DFT (PBE) run on Ga4Al2P3SbAs2 (space group Cm, #8) finished: average volume per atom = 23 Å^3/atom